Computed values

The reaction O-SbI2* + H2O → O-SbI(OH)* + HI (co-reactant's ligand exchange; following O-H* + SbI3 → O-SbI2* + HI; the grafted Sb is bonded to one O of the surface) on hydroxylated α-cristobalite SiO2(101) with 4.9 single silanols per nm² (1.63 nm² surface cell) was studied in RPBE//r2SCAN+rVV10 (remark: r2SCAN+rVV10 missed its lab check on barriers; a lower path may exist), where its activation barrier (from the adsorbed state) equals 1.08 eV, its transition-state energy (relative to the separated reactants) equals 0.70 eV, its reverse barrier (from the adsorbed products) equals 0.18 eV and its overall barrier (largest rise from any state to a later one, desorption included) equals 1.08 eV.

Within r2SCAN+rVV10, the reaction O-InCl2* + H2O → O-InCl(OH)* + HCl (co-reactant's ligand exchange; following O-H* + InCl3 → O-InCl2* + HCl; the grafted In is bonded to one O and one OH of the surface) on hydroxylated bixbyite In2O3(111) with 3.4×10¹⁴ cm⁻² bridging OH groups (1.78 nm² surface cell) (remark: this method missed its lab check on barriers; a higher saddle may lie on the way; the saddle may be that of another motion) is found to have an activation barrier (from the adsorbed state) of 1.75 eV, a transition-state energy (relative to the separated reactants) of 0.58 eV, a reverse barrier (from an intermediate) of 0.15 eV and an overall barrier (largest rise from any state to a later one, desorption included) of 2.05 eV.

The etch step (*Ge)GeF3 + HCl(g) → *GeH + GeClF3(g) (HCl breaking the last Ge-Ge back bond; once the site has reacted with 2 F2) on Ge(100)-(2×1):F with one F per dimer atom (1.28 nm² surface cell) was studied in HSE06-D3(BJ)//r2SCAN+rVV10 (remark: r2SCAN+rVV10 missed its lab check on barriers; other bonds change too), where its activation barrier (from the adsorbed state) equals 1.75 eV and its transition-state energy (relative to the separated reactants) equals 1.40 eV.

Within r2SCAN+rVV10, the reaction Si3H8(g) → Si2H5* + SiH3* (dissociative adsorption; Si2H5 goes to the Si adatom and SiH3 to the Si rest atom) at an adatom and the nearest rest atom (bare Si and bare Si) on clean Si(111)-2×2 with adatoms (1.54 nm² cell) (remark: this method missed its lab check on barriers) is found to have an activation barrier (from the adsorbed state) of 0.43 eV, a transition-state energy (relative to the separated reactants) of -0.07 eV, a reverse barrier of 2.14 eV and an overall barrier (largest rise from any state to a later one) of 0.43 eV.

Within rev-vdW-DF2//r2SCAN+rVV10, the etch step (*N)SiF3 + CHF3(g) → *N(CHF2) + SiF4(g) (CHF3 breaking the last Si-N back bond; once the site has reacted with 2 HF) on β-Si3N4(0001) surface with 6.0 NH2 groups and 6.0 NH groups per nm² (1.50 nm² surface cell) (remark: r2SCAN+rVV10 missed its lab check on barriers) is found to have an activation barrier (from the adsorbed state) of 3.08 eV, a transition-state energy (relative to the separated reactants) of 2.75 eV, a reverse barrier (from the adsorbed products) of 3.49 eV and an overall barrier (largest rise from any state to a later one, desorption included) of 3.08 eV.